First-principles data

According to ωB97X-D3(BJ), gaseous TaO2 (name: tantalum dioxide) has a distance from central Ta to ligand O of 1.719 Å and an oxygen–tantalum–oxygen angle of 107 °.
According to ωB97X-D3(BJ), gaseous Ta(OEt)⁻ (quartet, anion of: ethoxotantalum) has a d(Ta–O) of 1.950 Å.
According to B3LYP-D4/C-PCM, TS1 for Ta-O cleavage of TaO(OH)2-OTaO(OH)2 (Ta2O5 cluster model) by aqueous Cl⁻ (3 further explicit waters, etchant at 1 mol/L, a path on which the metal first binds the new group; at this point: Ta-Cl forms) has a Ta-O bond distance (bond to the leaving group) of 2.125 Å, a magnitude of the imaginary wavenumber of 60 cm^-1, a r(Ta–Cl, forming) of 3.444 Å and an angle θ between the incipient bond and the bond to the leaving group (LG) of 61 °.
According to B3LYP-D4/C-PCM, the second transition state in the aqueous cleavage of the Ta-O bond of TaO(OH)2-OTaO(OH)2 (a cluster model of Ta2O5) by NH2OH (by its O) (3 further explicit waters, etchant at 1 mol/L, a path on which the metal first binds the new group; at this point: H transfer) has a Ta-O bond distance (bond to the leaving group) of 2.045 Å and a magnitude of the imaginary wavenumber of 793 cm^-1.
At the B3LYP-D4/C-PCM level, the transition state in the aqueous cleavage of the Ta-O bond of TaO(OH)2-OTaO(OH)2 (a cluster model of Ta2O5) by acid hydrolysis with H3O⁺ (6 further explicit waters, etchant at 1 mol/L, hydrolysis; at this point: Ta-O breaks) shows a Ta-O bond distance (bond to the leaving group) of 3.509 Å and a magnitude of the imaginary wavenumber of 52 cm^-1.
According to ωB97X-D3(BJ), gaseous Ta(O)Me3⁻ (doublet, anion of: trimethyloxotantalum) has a d(Ta–O) of 1.753 Å, a shortest distance from the central tantalum atom to a ligand carbon atom of 2.235 Å, a longest Ta(center)–C(ligand) distance of 2.250 Å, a minimum bond angle θ(C–Ta–C) of 86 °, a θ_max(C–Ta–C) of 121 ° and a smallest angle between Ta–C and Ta–O bonds at the same Ta atom of 107 °.
According to B3LYP-D4/C-PCM, the second intermediate in the aqueous cleavage of the Ta-O bond of TaO(OH)2-OTaO(OH)2 (a cluster model of Ta2O5) by HF2⁻ with NH4⁺ (3 further explicit waters, etchant at 1 mol/L, its parts already together, a path on which the metal first binds the new group; at this point: with the bond whole and a new group other than water on the metal) has a Ta-O bond distance (bond to the leaving group) of 1.897 Å.
According to ωB97X-D3(BJ), gaseous TaOCl⁺ (doublet, cation of: chlorooxotantalum) has a d(Ta–O) of 1.666 Å, a d(Ta–Cl) of 2.200 Å and a chlorine–tantalum–oxygen angle of 105 °.
According to r2SCAN, the Ta_Cu-O_i pair in cubic Cu (Fm-3m) (supercell, N_sites = 108) has a distance between the tantalum and oxygen atoms in the most energetically favorable arrangement found of 1.91 Å.
According to PBE0-D3(BJ), gaseous Ta(O)Me3 has a r(Ta-O) between the central atom and the ligand of 1.705 Å, a r(Ta-C) between the central atom and the ligand of 2.144 Å, an IAO charge on the central Ta of 1.61 e and a net Bader charge on the Ta center of 2.46 e.
At the B3LYP-D4/C-PCM level, transition state 3 of the TaO(OH)2-OTaO(OH)2 + H2PO4⁻ reaction in water (Ta–O scission pathway, cluster model of Ta2O5) (3 further explicit waters, etchant at 1 mol/L, a path on which the metal first binds the new group; at this point: Ta-O breaks) shows a Ta-O bond distance (bond to the leaving group) of 3.288 Å and a magnitude of the imaginary wavenumber of 68 cm^-1.
At the B3LYP-D4/C-PCM level, the sixth transition state in the aqueous cleavage of the Ta-O bond of TaO(OH)2-OTaO(OH)2 (a cluster model of Ta2O5) by two HF (3 further explicit waters, etchant at 1 mol/L, its parts already together, a path on which the metal first binds the new group; at this point: Ta-O breaks) shows a Ta-O bond distance (bond to the leaving group) of 3.269 Å and a magnitude of the imaginary wavenumber of 126 cm^-1.
At the B3LYP-D4/C-PCM level, transition state 2 of the aqueous-phase TaO(OH)2-OTaO(OH)2 + HF reaction (Ta–O scission, cluster model of Ta2O5) (3 further explicit waters, etchant at 1 mol/L, a path on which the metal first binds the new group; at this point: 2 H transfers) shows a Ta-O bond distance (bond to the leaving group) of 2.014 Å and a magnitude of the imaginary wavenumber of 456 cm^-1.
At the B3LYP-D4/C-PCM level, the second intermediate in the aqueous cleavage of the Ta-O bond of TaO(OH)2-OTaO(OH)2 (a cluster model of Ta2O5) by HO2⁻ (keeping its O-O bond) (3 further explicit waters, etchant at 1 mol/L, a path on which the metal first binds the new group; at this point: with the bond whole and a new group other than water on the metal) shows a Ta-O bond distance (bond to the leaving group) of 2.190 Å.
According to ωB97X-D3(BJ), the gas-phase ligand exchange Ta(CH3O)5 + BH3 → TaH(CH3O)4 + BH2OCH3 has a length of the first reactant's tantalum–oxygen bond undergoing reaction of 1.92 Å, a Mayer bond order in reactant 1 of the Ta–O bond involved in the reaction of 1.05, a first reactant's Hirshfeld charge on tantalum of 0.87 e, a separation between the B and H atoms of the second reactant's reacting bond of 1.20 Å, a Mayer's bond order for the reacting boron-hydrogen bond in the second-listed reactant of 0.98 and a B Hirshfeld charge (reactant 2) of 0.18 e.
At the B3LYP-D4/C-PCM level, the third transition state in the aqueous cleavage of the Ta-O bond of TaO(OH)2-OTaO(OH)2 (a cluster model of Ta2O5) by H2O2 (keeping its O-O bond) (3 further explicit waters, etchant at 1 mol/L, a path on which the metal first binds the new group; at this point: Ta-O forms and H transfer) shows a Ta-O bond distance (bond to the leaving group) of 1.897 Å, a magnitude of the imaginary wavenumber of 72 cm^-1, a r(Ta–O, forming) of 2.315 Å and an angle θ between the incipient bond and the bond to the leaving group (LG) of 86 °.
At the B3LYP-D4/C-PCM level, the second intermediate in the aqueous cleavage of the Ta-O bond of TaO(OH)2-OTaO(OH)2 (a cluster model of Ta2O5) by acetic acid (3 further explicit waters, etchant at 1 mol/L, a path on which the metal first binds the new group; at this point: with the bond whole and a new group other than water on the metal) shows a Ta-O bond distance (bond to the leaving group) of 2.173 Å.
At the ωB97X-D3(BJ) level, gaseous TaOBr⁺ (doublet, cation of: bromooxotantalum) shows a d(Ta–O) of 1.666 Å, a d(Ta–Br) of 2.340 Å and a bromine–tantalum–oxygen angle of 105 °.
According to ωB97X-D3(BJ), gaseous TaO⁺ (triplet, cation of: tantalum monoxide) has a d(Ta–O) of 1.657 Å.
At the B3LYP-D4/C-PCM level, the fourth intermediate in the aqueous cleavage of the Ta-O bond of TaO(OH)2-OTaO(OH)2 (a cluster model of Ta2O5) by two HF (3 further explicit waters, etchant at 1 mol/L, its parts already together, a path on which the metal first binds the new group; at this point: with the bond whole and a new group other than water on the metal) shows a Ta-O bond distance (bond to the leaving group) of 2.128 Å.
At the B3LYP-D4/C-PCM level, the fifth intermediate in the aqueous cleavage of the Ta-O bond of TaO(OH)2-OTaO(OH)2 (a cluster model of Ta2O5) by two HF (3 further explicit waters, etchant at 1 mol/L, its parts already together, a path on which the metal first binds the new group; at this point: with the bond whole and a new group other than water on the metal) shows a Ta-O bond distance (bond to the leaving group) of 2.643 Å.
At the ωB97X-D3(BJ) level, gaseous TaO(NH2)3⁺ (doublet, cation of: triamidooxotantalum) shows a d(Ta–O) of 1.698 Å, a shortest distance from the central tantalum atom to a ligand nitrogen atom of 1.962 Å, a longest Ta(center)–N(ligand) distance of 2.180 Å, a minimum bond angle θ(N–Ta–N) of 106 °, a θ_max(N–Ta–N) of 119 ° and a smallest angle between Ta–N and Ta–O bonds at the same Ta atom of 102 °.